crystal; space group; theory; remark; result
Br2ClMo; Pmmn; r²SCAN+rVV10; -; "crystal density 4.42 g/cc; crystal binding energy relative to isolated atoms 3.50 eV per atom"
Ar2F6NaSb; Fm-3m; DFT-PBE; -; magnetic moment 0.00 μB per atom
Cs2F6NaNb; Fm-3m; DFT (r2SCAN); -; "elastic shear modulus 16.3 GPa; Young modulus 43 GPa"
KTcBr5; C2/m; r²SCAN+rVV10; the magnetic order is undecided; "largest local moment 2.17 Bohr magnetons; Js 0.17 T; Fermi-level spin polarization magnitude 96 %; energy gain of the FM state over the most stable alternative spin configuration 0.0 meV per magnetic atom"